When Cu substituting for one Mo atom 0.7 Å beneath the stepped Mo(321) surface is calculated with RPBE on rescaled rev-vdW-DF2 geometries (remark: the same calculation in rev-vdW-DF2 missed its lab check on pure metals), the formation energy of substitutional Cu on the Mo site (referenced to the elemental solids) is 0.23 eV and the segregation energy E_seg with respect to the same type of site at a depth of 4.0 Å (negative if this site is favoured) is -0.84 eV. When Hf substituting for one Al atom in the outermost atomic layer of Al-terminated θ-CuAl2(001) is calculated with rev-vdW-DF2 (remark: this method missed its lab check on pure metals; run without spin, though it may be magnetic), the formation energy of substitutional Hf on the Al site (referenced to the elemental solids) is 0.29 eV and the segregation energy E_seg with respect to the same type of site at a depth of 4.7 Å (negative if this site is favoured) is 0.61 eV. We ran BEEF-vdW on rescaled rev-vdW-DF2 geometries on Nb(110) with one top-layer Nb atom replaced by As (remark: the same calculation in rev-vdW-DF2 missed its lab check on pure metals) and found that its substitutional impurity formation energy (μ_As set by gaseous AsH3 minus 3/2 H2, μ_Nb by bulk solid Nb) is -2.57 eV and its segregation energy E_seg with respect to the same type of site at a depth of 4.6 Å (negative if this site is favoured) is -0.90 eV. When one zinc atom incorporated on the iridium sublattice of IrSi at 0.6 Å below the silicon-terminated (011) face (axes b < a < c) is calculated with rev-vdW-DF2 (remark: this method missed its lab check on pure metals), the formation energy of substitutional Zn on the Ir site (referenced to the elemental solids) is 0.62 eV. We ran rev-vdW-DF2 on O substituting for one Si atom at a depth of 4.5 Å in Mo/Si-terminated tetragonal MoSi2(110) (remark: this method missed its lab check on pure metals) and found that its ΔE for host + H2O(g) → host with O replacing one Si + H2(g) + Si(s) is 3.53 eV. When substitutional Ta at a site 4.1 Å below the Cu(111) surface is calculated with r2SCAN+rVV10 on rescaled rev-vdW-DF2 geometries (remark: the same calculation in rev-vdW-DF2 missed its lab check on pure metals), the formation energy of substitutional Ta on the Cu site (referenced to the elemental solids) is 1.35 eV. When substitutional W at a site 2.2 Å below the Rh(111) surface is calculated with rev-vdW-DF2 (remark: this method missed its lab check on pure metals), the formation energy of substitutional W on the Rh site (referenced to the elemental solids) is -1.59 eV and the segregation energy E_seg with respect to the same type of site at a depth of 4.3 Å (negative if this site is favoured) is -0.48 eV. We ran RPBE on rescaled rev-vdW-DF2 geometries on Ga in place of one Mo atom 1.5 Å below the Si-terminated Mo3Si(110) surface (Ga relaxes off the site) (remark: the same calculation in rev-vdW-DF2 missed its lab check on pure metals) and found that its substitutional impurity formation energy (μ_Ga set by gaseous GaH3 minus 3/2 H2, μ_Mo by bulk solid Mo) is -0.49 eV and its segregation energy E_seg with respect to the same type of site at a depth of 4.1 Å (negative if this site is favoured) is -0.81 eV. When Si in place of one N atom in the top plane of the N-terminated ε-TaN(10-11) surface (Si relaxes off the site) is calculated with rev-vdW-DF2 (remark: this method missed its lab check on pure metals; metastable, as the impurity lies lower away from the site), the substitution energy (Si taken from solid Si, N returned to gaseous NH3 minus 3/2 H2) is 1.84 eV and the segregation energy E_seg with respect to the same type of site at a depth of 4.8 Å (negative if this site is favoured) is -3.92 eV. We ran rev-vdW-DF2 on substitutional P at the Ni site 3.3 Å below the Ni/Si-terminated NiSi(010) surface (axes b < a < c) (remark: this method missed its lab check on pure metals) and found that its P_Ni defect formation energy with chemical potentials from gas-phase PH3 minus 3/2 H2 for P and the ferromagnetic elemental solid for Ni is 2.44 eV and its segregation energy E_seg with respect to the same type of site at a depth of 5.0 Å (negative if this site is favoured) is -0.16 eV. When Ni in place of one Co atom 3.8 Å below the Co/Si-terminated CoSi2(110) surface is calculated with r2SCAN+rVV10 on rescaled rev-vdW-DF2 geometries (remark: the same calculation in rev-vdW-DF2 missed its lab check on pure metals), the substitution energy (Ni taken from ferromagnetic solid Ni, Co returned to ferromagnetic solid Co) is -0.17 eV. When N-doped stepped Ru(10-15) (one substitutional dopant in the top plane) (N relaxes off the site) is calculated with RPBE on rescaled rev-vdW-DF2 geometries (remark: the same calculation in rev-vdW-DF2 missed its lab check on pure metals), the substitutional impurity formation energy (μ_N set by gaseous NH3 minus 3/2 H2, μ_Ru by bulk solid Ru) is 1.44 eV and the segregation energy E_seg with respect to the same type of site at a depth of 3.9 Å (negative if this site is favoured) is -2.43 eV. We ran RPBE on rescaled rev-vdW-DF2 geometries on Ge in place of one Al atom in the top plane of the Al-terminated Al3Ta(110) surface (remark: the same calculation in rev-vdW-DF2 missed its lab check on pure metals) and found that its formation energy of substitutional Ge on the Al site (referenced to the elemental solids) is -0.05 eV and its segregation energy E_seg with respect to the same type of site at a depth of 5.3 Å (negative if this site is favoured) is -0.64 eV. We ran RPBE on rescaled rev-vdW-DF2 geometries on Pd(100) with one top-layer Pd atom replaced by S (S relaxes off the site) (remark: the same calculation in rev-vdW-DF2 missed its lab check on pure metals) and found that its ΔE for host + H2S(g) → host with S replacing one Pd + H2(g) + Pd(s) is -1.04 eV and its segregation energy E_seg with respect to the same type of site at a depth of 3.9 Å (negative if this site is favoured) is -1.48 eV. When H-substituted tetragonal WSi2(112) (Si-terminated, one Si → H, site depth 0.5 Å) (H sits at the side of the vacancy, whose formation is included) is calculated with r2SCAN+rVV10 on rescaled rev-vdW-DF2 geometries (remark: the same calculation in rev-vdW-DF2 missed its lab check on pure metals; a whole plane shifted sideways, so it may depend on the slab's size), the substitution energy (H taken from gaseous ½ H2, Si returned to solid Si) is 0.63 eV and the segregation energy E_seg with respect to the same type of site at a depth of 4.4 Å (negative if this site is favoured) is -1.61 eV. When substitutional C at the Al site 2.1 Å below the Al/Ru-terminated RuAl(110) surface (C relaxes off the site) is calculated with rev-vdW-DF2 (remark: this method missed its lab check on pure metals; metastable, as a structure with a displaced host atom lies lower), the substitution energy of C for Al (C referenced to gas-phase CH4 minus 2 H2, Al to solid Al) is 4.45 eV and the segregation energy E_seg with respect to the same type of site at a depth of 4.2 Å (negative if this site is favoured) is -0.29 eV. We ran r2SCAN+rVV10 on rescaled rev-vdW-DF2 geometries on P replacing one Ni atom in the topmost atomic layer of the Ni-terminated (100) surface of δ-Ni2Si (axes b < a < c) (remark: the same calculation in rev-vdW-DF2 missed its lab check on pure metals; the clean slab may be magnetic; metastable, as the impurity lies lower away from the site) and found that its P_Ni defect formation energy with chemical potentials from gas-phase PH3 minus 3/2 H2 for P and the ferromagnetic elemental solid for Ni is -0.43 eV. We ran r2SCAN+rVV10 on rescaled rev-vdW-DF2 geometries on N-doped stepped Ir(211) (one substitutional dopant in the top plane) (N relaxes off the site) (remark: the same calculation in rev-vdW-DF2 missed its lab check on pure metals) and found that its substitutional impurity formation energy (μ_N set by gaseous NH3 minus 3/2 H2, μ_Ir by bulk solid Ir) is 1.07 eV and its segregation energy E_seg with respect to the same type of site at a depth of 4.6 Å (negative if this site is favoured) is -3.66 eV. When substitutional Ti at the Ru site 2.2 Å below the Ru/Si-terminated (110) surface of CsCl-type RuSi is calculated with BEEF-vdW on rescaled rev-vdW-DF2 geometries (remark: the same calculation in rev-vdW-DF2 missed its lab check on pure metals), the formation energy of substitutional Ti on the Ru site (referenced to the elemental solids) is 0.49 eV and the segregation energy E_seg with respect to the same type of site at a depth of 4.2 Å (negative if this site is favoured) is -0.55 eV. When Mo-site Rh in amorphous MoN (mean over sites) is calculated with RPBE on r2SCAN geometries (remark: not checked against measurements; a learned potential made the glass), the E_sub with μ_Rh and μ_Mo set to the bulk elements is 1.47 eV. When W-site Al in amorphous W50Si20N30 (mean over sites) is calculated with PBEsol on r2SCAN geometries (remark: not checked against measurements; a learned potential made the glass), the E_sub with μ_Al and μ_W set to the bulk elements is -0.15 eV. When In substituting for one Si atom at a depth of 1.9 Å in Si-terminated TaSi2(10-12) is calculated with RPBE on rescaled rev-vdW-DF2 geometries (remark: the same calculation in rev-vdW-DF2 missed its lab check on pure metals), the substitutional impurity formation energy (μ_In set by gaseous InH3 minus 3/2 H2, μ_Si by bulk solid Si) is 0.65 eV and the segregation energy E_seg with respect to the same type of site at a depth of 4.2 Å (negative if this site is favoured) is 0.24 eV. When Ga in place of one Al atom in the top plane of the Al/Sc-terminated Al3Sc(111) surface is calculated with r2SCAN+rVV10 on rescaled rev-vdW-DF2 geometries (remark: the same calculation in rev-vdW-DF2 missed its lab check on pure metals), the substitutional impurity formation energy (μ_Ga set by gaseous GaH3 minus 3/2 H2, μ_Al by bulk solid Al) is -1.78 eV and the segregation energy E_seg with respect to the same type of site at a depth of 4.9 Å (negative if this site is favoured) is -0.11 eV. When substitutional Hf at a site 2.2 Å below the Ti(0001) surface is calculated with r2SCAN+rVV10 on rescaled rev-vdW-DF2 geometries (remark: the same calculation in rev-vdW-DF2 missed its lab check on pure metals; magnetic, but relaxed without spin), the formation energy of substitutional Hf on the Ti site (referenced to the elemental solids) is 0.19 eV.